Crystal & Symmetry & Functional & Result \\
\hline
Pd$_{3}$Cu$_{3}$TiY & Pm, No. 6 & r²SCAN & mean nearest-neighbour (NN) distance of palladium for a coordination number of 12 2.779 angstrom; mean nearest-neighbour (NN) distance of copper for a coordination number of 12 2.792 angstrom \\
Cu$_{8}$PdNi$_{3}$Si$_{4}$ & Immm, No. 71 & r²SCAN & mean nearest-neighbour (NN) distance of palladium for a coordination number of 12 2.592 angstrom \\
PdNi$_{3}$Co$_{4}$Fe$_{2}$ & P1, No. 1 & GGA-PBEsol & mean nearest-neighbour (NN) distance of palladium for a coordination number of 12 2.529 angstrom \\
Mn$_{2}$Pt$_{2}$PdCo$_{4}$ & C2/m, No. 12 & GGA-PBEsol & mean nearest-neighbour (NN) distance of palladium for a coordination number of 12 2.622 angstrom; mean nearest-neighbour (NN) distance of platinum for a coordination number of 12 2.644 angstrom \\
Cu$_{6}$Pt$_{5}$Pd$_{2}$NiCo$_{2}$ & P1, No. 1 & r²SCAN & mean nearest-neighbour (NN) distance of palladium for a coordination number of 12 2.702 angstrom \\
Pd$_{3}$CuIr$_{4}$ & C222, No. 21 & r²SCAN & mean nearest-neighbour (NN) distance of palladium for a coordination number of 12 2.712 angstrom \\
SnInPd$_{5}$Ni & Amm2, No. 38 & r²SCAN & mean nearest-neighbour (NN) distance of palladium for a coordination number of 12 2.802 angstrom \\
Ni$_{4}$Pt$_{3}$PdCo & Fmm2, No. 42 & r²SCAN & mean nearest-neighbour (NN) distance of palladium for a coordination number of 12 2.653 angstrom \\
Mo2W2PdPt7 & Pmm2 & r²SCAN & mean nearest-neighbour (NN) distance of palladium for a coordination number of 12 2.773 angstrom \\
NiCo$_{8}$PdCu & Cm, No. 8 & r²SCAN & mean nearest-neighbour (NN) distance of palladium for a coordination number of 12 2.571 angstrom; mean nearest-neighbour (NN) distance of copper for a coordination number of 12 2.549 angstrom \\
Pd8Zn3 & C2/m & r²SCAN & mean nearest-neighbour (NN) distance of palladium for a coordination number of 12 2.743 angstrom \\
Cd$_{2}$Pd$_{3}$Ag$_{3}$ & Fmmm, No. 69 & r²SCAN & mean nearest-neighbour (NN) distance of palladium for a coordination number of 12 2.879 angstrom \\
AlPdAg$_{5}$ & P1, No. 1 & r²SCAN & mean nearest-neighbour (NN) distance of palladium for a coordination number of 12 2.852 angstrom \\
Pd$_{2}$Ru$_{6}$Cr & Immm, No. 71 & GGA-PBEsol & mean nearest-neighbour (NN) distance of palladium for a coordination number of 12 2.694 angstrom \\
PtPd$_{3}$CoFe$_{5}$ & Pmm2, No. 25 & r²SCAN & mean nearest-neighbour (NN) distance of palladium for a coordination number of 12 2.682 angstrom \\
V4Ni2Pd & Cmmm & r²SCAN & mean nearest-neighbour (NN) distance of palladium for a coordination number of 12 2.579 angstrom \\
AlPd$_{4}$Ag$_{2}$ & P1, No. 1 & r²SCAN & mean nearest-neighbour (NN) distance of palladium for a coordination number of 12 2.791 angstrom \\
Pd3PtCu2Al2 & Fmm2 & r²SCAN & mean nearest-neighbour (NN) distance of palladium for a coordination number of 12 2.703 angstrom \\
Au4LiPd2 & Immm & r²SCAN & mean nearest-neighbour (NN) distance of palladium for a coordination number of 12 2.841 angstrom \\
PtPd$_{4}$Co$_{4}$Fe & Pmm2, No. 25 & GGA-PBEsol & mean nearest-neighbour (NN) distance of palladium for a coordination number of 12 2.629 angstrom \\